Computed values

- bare WC(0001), ending in W, reaction Ru(EtCp)2 → C14H17Ru* + H* (by C-H scission; Ru(EtCp)2 = bis(ethylcyclopentadienyl)ruthenium) at a full inhibitor layer of aniline (bound by aniline → C6H6N* + ½ H2; 3.4 per nm²), less one molecule per cell,, 0.88 nm² supercell: r²SCAN+rVV10 (remark: not checked against measurements) ΔETS (vs. separated reactants) -0.61 eV, inhibitor-induced shift in transition-state energy (inhibited minus uninhibited surface, each at its best site) 2.04 eV, reaction energy to the adsorbed products, relative to the separated reactants -1.62 eV
- bare Mo(110), reaction Mo(NtBu)2(NMe2)2 → Mo(NtBu)(NMe2)2* + NtBu* (Mo(NtBu)2(NMe2)2 = bis(tert-butylimido)bis(dimethylamido)molybdenum) at a full inhibitor layer of (dimethylamino)trimethylsilane (bound by SiMe3(NMe2) → SiC5H14N* + ½ H2; 2.0 per nm²), 1.54 nm² cell: r²SCAN+rVV10 (remark: not checked against measurements; from a constrained structure, not a true saddle; its electronic state is in doubt; the inhibitors move aside, over an unknown barrier) ΔETS (vs. separated reactants) 3.28 eV, activation energy Ea referenced to the adsorbed state 4.58 eV, inhibitor-induced shift in transition-state energy (inhibited minus uninhibited surface, each at its best site) 8.11 eV